Ag6 O8 Te1 (R-3) was studied in r²SCAN, where its frequency of the softest of the zone-centre optic and cell-doubling modes calculated with r2SCAN equals 23 cm⁻¹.
Ag3 Ge1 O4 (P-43n) was studied in r²SCAN, where its frequency of the softest of the zone-centre optic and cell-doubling modes calculated with r2SCAN equals -18 cm⁻¹.